Calculated properties

When AuTe2I in Pmma, orthorhombic (+1.5% shear, axes [010] and [100]) is calculated with PET-OMAD-S (machine-learned potential), the energy relative to the unstrained cell is 0.236 meV/atom and the shear stress is 0.140 GPa.